Computed values

r2SCAN+rVV10 predicts that an isolated TiO2(001) slab of 6 cation layers cleaved from bulk anatase (I41/amd) ((2×2) cell, 6 H2O(ads)/57 Å² on each side) (remark: not checked against measurements; some molecules are loosely bound and turn easily; sensitive to the arrangement of H) has a spacing between cation layers 1 and 2 (counted from the face with the higher vacuum level) of 2.383 Å, a spacing between cation layers 2 and 3 (counted from the face with the higher vacuum level) of 2.377 Å, a spacing between cation layers 3 and 4 (counted from the face with the higher vacuum level) of 2.383 Å, a spacing between cation layers 4 and 5 (counted from the face with the higher vacuum level) of 2.375 Å and a spacing between cation layers 5 and 6 (counted from the face with the higher vacuum level) of 2.370 Å.
r2SCAN+rVV10 gives a free-standing (110) film of 8 cation layers cut from polar orthorhombic (Pca21) HfO2 (polar axis c, with 1 HF taken up on each face per 36 Å² cell) (remark: not checked against measurements) a spacing between cation layers 1 and 2 (counted from the surface, mean of both faces) of 1.449 Å, a spacing between cation layers 2 and 3 (counted from the surface, mean of both faces) of 2.117 Å, a spacing between cation layers 3 and 4 (counted from the surface, mean of both faces) of 1.541 Å and a spacing between cation layers 4 and 5 (counted from the surface, mean of both faces) of 2.070 Å.
r2SCAN+rVV10 gives an unsupported (111) nanosheet comprising 5 cationic layers of c-ZrO2 (Fm-3m) (at +1.5% biaxial strain, bare, held to its symmetry) (remark: not checked against measurements; keeps its phase only while its symmetry is held) a spacing between cation layers 1 and 2 (counted from the surface, mean of both faces) of 2.836 Å and a spacing between cation layers 2 and 3 (counted from the surface, mean of both faces) of 2.896 Å.
r2SCAN+rVV10 gives a free-standing (-101) film of 8 cation layers cut from monoclinic (P21/c) Hf0.5Zr0.5O2 (Hf and Zr in alternate planes, with 5 H2O taken up on each face per 35 Å² cell) (remark: not checked against measurements) a spacing between cation layers 1 and 2 (counted from the surface, mean of both faces) of 1.919 Å, a spacing between cation layers 2 and 3 (counted from the surface, mean of both faces) of 2.016 Å, a spacing between cation layers 3 and 4 (counted from the surface, mean of both faces) of 1.978 Å and a spacing between cation layers 4 and 5 (counted from the surface, mean of both faces) of 1.968 Å.
r2SCAN+rVV10 gives a free-standing (0001) film of 5 cation layers cut from α (corundum, R-3c) Al2O3 (indexed on a 4.8 × 4.8 × 13.0 Å cell, bare) (remark: not checked against measurements) a spacing between cation layers 1 and 2 (counted from the surface, mean of both faces) of 1.714 Å and a spacing between cation layers 2 and 3 (counted from the surface, mean of both faces) of 2.243 Å.
r2SCAN+rVV10 predicts that an isolated AlN(10-10) slab of 6 cation planes built from the P6_3mc wurtzite phase ((2×1) cell, 3 H2O(ads)/31 Å² on each side) (remark: not checked against measurements) has a spacing between cation layers 1 and 2 (counted from the surface, mean of both faces) of 2.700 Å, a spacing between cation layers 2 and 3 (counted from the surface, mean of both faces) of 2.688 Å and a spacing between cation layers 3 and 4 (counted from the surface, mean of both faces) of 2.687 Å.
r2SCAN+rVV10 predicts that a free-standing α-Ga2O3(0001) thin film (corundum, R-3c, 8 cation layers) (indices in the a, b, c = 5.0, 5.0, 13.4 Å setting, adsorbate-free) (remark: not checked against measurements) has a spacing between cation layers 1 and 2 (counted from the surface, mean of both faces) of 1.780 Å, a spacing between cation layers 2 and 3 (counted from the surface, mean of both faces) of 2.301 Å, a spacing between cation layers 3 and 4 (counted from the surface, mean of both faces) of 2.258 Å and a spacing between cation layers 4 and 5 (counted from the surface, mean of both faces) of 2.223 Å.
r2SCAN+rVV10 predicts that a free-standing fluorite (Fm-3m) CeO2(100) slab with 6 cation layers (adsorbate density 4 H2O/29 Å² on each face) (remark: not checked against measurements) has a spacing between cation layers 1 and 2 (counted from the surface, mean of both faces) of 2.713 Å, a spacing between cation layers 2 and 3 (counted from the surface, mean of both faces) of 2.713 Å and a spacing between cation layers 3 and 4 (counted from the surface, mean of both faces) of 2.714 Å.